DFT results

According to PET-OMat-S (machine-learned potential), Au2InSb (space group P-1) has an energy of formation of -0.1 eV/atom.
According to rev-vdW-DF2, Mg2SnGeS6 (space group R3) has an energy of formation of -0.8 eV/atom.
According to HSE06, Ca2Zn4AlSn3 (space group C222) has an energy of formation of -0.3 eV/atom.
At the PBEsol level, MnNi6Zn (space group P4/mmm) shows an energy of formation of -0.1 eV/atom.
According to MS-B86bl, HfZrN2O (space group I4mm) has an energy of formation of -2.1 eV/atom.
At the r²SCAN level, KSrBi (space group P4/nmm) shows an energy of formation of -0.8 eV/atom.
According to BLYP, Cs2ScI5 (space group P4/mmm) has an energy of formation of -1.5 eV/atom.
According to PET-OMat-S (machine-learned potential), Ga4N3P (space group Amm2) has an energy of formation of -0.3 eV/atom.
According to PBEsol, β-MoB2 (space group R-3m) has an energy of formation of -0.5 eV/atom. When MoB2 (phase not stated) is measured, the formation enthalpy is -23 kcal/mol, or -0.332 eV/atom (298 K).
At the rev-vdW-DF2 level, TiSnVS6 (space group P-31c) (remark: doubtful) shows an energy of formation of -0.9 eV/atom.
At the PET-MAD-S 1.6 (machine-learned potential) level, BaScGeF (space group P4/nmm) shows an energy of formation of -2.1 eV/atom.
According to vdW-DF2, CaGe2O5 (space group P-1) (remark: doubtful: it includes the strain energy of another functional's geometry) has an energy of formation of -2.1 eV/atom.